r2SCAN run on ScNb₅C₆ in C2/m, #12 finished: closest Nb–C contact distance = 2.23 Å, closest Sc–C contact distance = 2.26 Å
r²SCAN+rVV10 run on CsK3Na2As2 in P3m1 finished: closest Na–As contact distance = 3.07 Å, closest K–As contact distance = 3.45 Å, closest K–Na contact distance = 3.46 Å, K–K nearest-neighbor distance = 3.47 Å, closest Cs–K contact distance = 3.65 Å